DFT results

[DFT (PBEsol)] adsorbed Cu monomer on Rh(111) stretched biaxially by 1.5%: distance to the nearest Rh atom (at its lowest site) = 2.47 Å, height above the clean surface's outermost atom (at its lowest site) = 1.89 Å, Bader charge (at its lowest site) = 0.17 e, magnitude of its Hirshfeld spin moment (at its lowest site) = 0.00 μB, energy in the hcp hollow less that in the fcc hollow = 0.023 eV